Calculated properties

[DFT (PBEsol)] Y2Ni2Sn [Immm]: mean atomic volume = 19.3 Å3/atom